Formula, Symmetry, Case, Functional, Result
Nb4GaC2, P63/mmc, spin-orbit: if heavy, r2SCAN meta-GGA, "phonon-limited resistivity at 300 K along the most conductive direction (r2SCAN, with any spin-orbit correction) 14.89 micro-ohm cm; ρ_max/ρ_min over directions (r2SCAN, SOC-corrected where applicable) 7.22; phonon-limited resistivity at 77 K from the Ziman formula (r2SCAN, including any spin-orbit correction) 2.22 micro-ohm cm; d ln ρe-ph/dT at T = 300 K (r2SCAN, SOC-corrected where applicable) 0.420 % per K; Drude relaxation time at 300 K (r2SCAN, with any spin-orbit correction) 18.9 fs; plasma frequency (r2SCAN, with any SOC correction) 3.52 eV"
LaYMg4, F-43m, -, r2SCAN meta-GGA, "phonon-limited resistivity at 300 K along the most conductive direction (r2SCAN, with any spin-orbit correction) 67.37 micro-ohm cm"